Computed values

Fe$_2$NiB [I-4, no. 82], uniaxial strain ∥ [100]: +3% / r2SCAN / cell volume per atom: 9.7 Å3/atom
ordered Hf$_{1.5}$Ti$_{0.5}$Ni$_3$ [Amm2, no. 38] / PBEsol+DMFT / calculated band gap: 0.00 eV